Simulation summary

ZrNbP in Pnma, r2SCAN structure, axes b < a < c | LAK + Boltzmann transport with a constant mean free path (remark: the same calculation in r2SCAN missed its lab check) | Hall carrier concentration nH at 295 K (from the magnitude of the mean RH) 1.53 ×10²² cm⁻³ | Hall mobility per nanometre of carrier mean free path (T = 295 K) 2.03 cm2/V·s